compound & space group & case & functional & remark & result & experiment \\
\hline
ScFe10Co5Be32 & F-43m & double counting: fixed, bands: r2scan, kelvin: 600 & r2SCAN+DMFT at 600 K with a fixed double counting, paramagnetic & - & charge gap of the paramagnetic DMFT solution 0.0 eV; max. long-lived local moment m$_{z}$ (DMFT, PM phase) 0.88 μ_B; maximum DMFT instantaneous local moment √⟨m_z²⟩ 1.88 μ_B & - \\
Co1 Mg1 N1 & P4$_{2}$/mmc, tetragonal & double counting: fixed, bands: pbesol, kelvin: 600 & PBEsol+DMFT at 600 K with a fixed double counting, paramagnetic & - & charge gap of the paramagnetic DMFT solution 0.0 eV; ratio of the DMFT effective mass to the band mass 3.19; Sommerfeld coefficient γ per formula unit from DMFT 21.7 mJ/(mol K²); max. long-lived local moment m$_{z}$ (DMFT, PM phase) 1.05 μ_B; maximum DMFT instantaneous local moment √⟨m_z²⟩ 1.67 μ_B & - \\
Co7 Cr1 Ga16 & P4/mmm, tetragonal & double counting: fixed, bands: pbesol, kelvin: 600 & PBEsol+DMFT at 600 K with a fixed double counting, paramagnetic & - & charge gap of the paramagnetic DMFT solution 0.0 eV; DMFT local moment m$_{loc}$ on long timescales 2.82 μ_B; instantaneous local moment (DFT+DMFT) 3.21 μ_B & - \\
Al1 Ni1 O2 & C2/m, monoclinic & double counting: following, bands: pbesol, kelvin: 600 & PBEsol+DMFT at 600 K, paramagnetic & - & charge gap of the paramagnetic DMFT solution 1.3 eV; max. long-lived local moment m$_{z}$ (DMFT, PM phase) 0.99 μ_B; maximum DMFT instantaneous local moment √⟨m_z²⟩ 1.11 μ_B & - \\
TbMo6S8 & R-3 & - & PBEsol+DMFT at 600 K with a fixed double counting, paramagnetic & 4f levels left out; 4f moments left out & charge gap of the paramagnetic DMFT solution 0.0 eV; ratio of the DMFT effective mass to the band mass 1.10; Sommerfeld coefficient γ per formula unit from DMFT 15.3 mJ/(mol K²); instantaneous local moment (DFT+DMFT) 1.7 μ_B; DMFT local moment m$_{loc}$ on long timescales 0.10 μ_B & band gap 0 eV (Mo6PbS8 type, a metal, no gap) \\
HfTiMnNiSi2 & P21/m & - & PBEsol+DMFT at 600 K with a fixed double counting, paramagnetic & - & charge gap of the paramagnetic DMFT solution 0.0 eV; ratio of the DMFT effective mass to the band mass 2.60; Sommerfeld coefficient γ per formula unit from DMFT 33.2 mJ/(mol K²); instantaneous local moment (DFT+DMFT) 2.49 μ_B; DMFT local moment m$_{loc}$ on long timescales 1.60 μ_B & - \\
YFeGeH & P4/nmm & double counting: fixed, bands: pbesol, kelvin: 600 & PBEsol+DMFT at 600 K with a fixed double counting, paramagnetic & - & charge gap of the paramagnetic DMFT solution 0.0 eV; ratio of the DMFT effective mass to the band mass 2.94; Sommerfeld coefficient γ per formula unit from DMFT 26.6 mJ/(mol K²); max. long-lived local moment m$_{z}$ (DMFT, PM phase) 1.44 μ_B; maximum DMFT instantaneous local moment √⟨m_z²⟩ 2.18 μ_B & - \\
Ca1 Fe1 K1 P4 Ru3 & Pmm2, orthorhombic & double counting: fixed, bands: r2scan, kelvin: 600 & r2SCAN+DMFT at 600 K with a fixed double counting, paramagnetic & - & charge gap of the paramagnetic DMFT solution 0.0 eV; ratio of the DMFT effective mass to the band mass 1.20; Sommerfeld coefficient γ per formula unit from DMFT 9.2 mJ/(mol K²); max. long-lived local moment m$_{z}$ (DMFT, PM phase) 0.25 μ_B; maximum DMFT instantaneous local moment √⟨m_z²⟩ 1.72 μ_B & - \\